First-principles data

Titanium at the indium position neighboring nitrogen at the oxygen position in cubic In2O3 (charge state +2, at the In site coordinated by 6 O at 2.13–2.23 Å) was studied in r2SCAN (remark: such values missed their lab check, which had only other elements), where its initial-state In 3d core-level shift (CLS, binding-energy scale) from the perfect lattice for one atom in the shell 3.1 Å from the defect center, ranked 3rd of the shell's 3 site classes by decreasing value equals 0.55 eV, its In 3d BE(defective) − BE(pristine), initial state only, single atom, 2nd highest value of 3 kinds of site at 3.1 Å from the defect centre equals 0.66 eV, its In 3d binding energy shift from the defect-free crystal in the initial-state approximation, for one atom 3.1 Å from the defect centre (highest value of 3 site types at this distance) equals 0.92 eV, its indium 3d initial-state core-level shift (CLS) in binding energy with respect to the pristine crystal, for the one atom with the lower value among 2 inequivalent types 3.7 Å from the center of the defect equals 0.73 eV, its initial-state chemical shift of the indium 3d binding energy, referenced to the perfect lattice, for the atom with the higher value of 2 distinct kinds lying 3.7 Å from the centre of the defect equals 0.80 eV and its initial-state shift in In 3d core-electron binding energy (ΔCEBE) from its perfect-crystal value, for a single atom 3.9 Å from the defect center equals 0.88 eV.